DFT results

Task: estimate the HSE result for an O vacancy (charge +1; the missing O was bonded to 1 In, 1 Ga and 1 Zn; nearest metals Ga at 1.6 Å, Zn at 2.4 Å, In at 3.3 Å, Zn at 3.3 Å and Zn at 3.4 Å) in low-density a-InGaZnO4 model with ρ = 5.24 g·cm⁻³ (remark: not checked against measurements; a learned potential made the glass).
Answer: energy relative to the mean of the two neighbouring charge states (positive if this form is never stable) 0.93 eV

Q: What does HSE give for an O vacancy holding one H (charge 0; as H on metal; the missing O was bonded to 1 Ga and 3 Zn; nearest metals Zn at 1.8 Å, Ga at 1.8 Å, Zn at 2.9 Å, Zn at 3.4 Å and Zn at 3.4 Å) in amorphous multicomponent oxide with In, Ga and Zn cations in a mole ratio of 1:1:2 (remark: not checked against measurements; a learned potential made the glass)?
A: The energy relative to the mean of the two neighbouring charge states (positive if this form is never stable) is 1.61 eV.

Task: estimate the HSE result for an O vacancy (charge +1; the missing O was bonded to 2 Ga and 1 Zn; nearest metals Ga at 1.8 Å, Ga at 1.9 Å, Zn at 2.2 Å, Zn at 3.6 Å and Zn at 3.7 Å) in amorphous multicomponent oxide with In, Ga and Zn cations in a mole ratio of 1:4:1 (remark: not checked against measurements; a learned potential made the glass).
Answer: energy relative to the mean of the two neighbouring charge states (positive if this form is never stable) 1.00 eV

Q: What does HSE give for an O vacancy holding one H (charge 0; as H on metal; the missing O was bonded to 3 Ga; nearest metals Ga at 1.8 Å, Ga at 2.2 Å, Ga at 2.2 Å, Ga at 3.0 Å and Ga at 3.2 Å) in amorphous Ga2O3 (remark: not checked against measurements; a learned potential made the glass)?
A: The energy relative to the mean of the two neighbouring charge states (positive if this form is never stable) is 0.71 eV.